We ran r²SCAN on S at the [1-100](11-22) STGB in hcp Ru (tilt axis [1-100], boundary plane (11-22)) (solute on the roomiest Ru site, 0.95 nm² of boundary per solute atom) (remark: this method missed its lab check) and found that its E_seg vs. substitutional solute in bulk Ru (E_seg < 0: segregation favored) is -0.36 eV.